Simulation summary

formula & symmetry & experiment & theory & remark & LO phonon frequency at Γ [cm-1] \\
\hline
pyrochlore yttrium dititanate & Fd-3m & - & PBE & the highest of several & 696 \\
rock-salt cadmium oxide & - & zone-centre LO phonon 527 cm⁻¹ (cubic) & MS2 & the same as its TO mode, since it is a metal in this method & 262 \\
K3YF6 & P21/c & - & HSE06+D3 & the highest of several in any direction & 477 \\
rhombohedral bismuth telluride & - & - & revPBE & it relaxed far from the starting structure; the highest of several in any direction & 136 \\
2H-tungsten diselenide & P6_3/mmc & - & r2SCAN & the highest of several in any direction & 307 \\
ferroelectric sodium nitrite & - & - & PBE & the highest of several in any direction & 1324 \\
antimony selenoiodide & Pnma & - & r²SCAN0 & the highest of several in any direction & 240 \\
spinel zinc ferrite & - & - & r²SCAN+rVV10 & the highest of several; with HSE06's ε∞ & 663 \\
tetragonal strontium molybdate & - & - & PBE0 & the highest of several in any direction & 943 \\
manganese bismuth telluride & R-3m & - & revPBE+D3 & D3 may have made this false; the highest of several in any direction & 157 \\
potassium triniobate & Cmcm & - & r2SCAN & the highest of several in any direction & 1000 \\
orthorhombic potassium thioantimonate & - & - & BLYP & the highest of several in any direction & 352 \\
chalcopyrite ZnSnP2 & I-42d & - & HSE06 & the highest of several in any direction & 368 \\
rock-salt YbS & Fm-3m & zone-centre LO phonon 276 cm⁻¹ (77 K, IR) & AM05 & the same as its TO mode, since it is a metal in this method & 237 \\
zircon-type lutetium orthovanadate & I4_1/amd & - & BLYP & the highest of several in any direction & 911 \\
rutile manganese(II) fluoride & - & - & PBE & the highest of several in any direction & 450 \\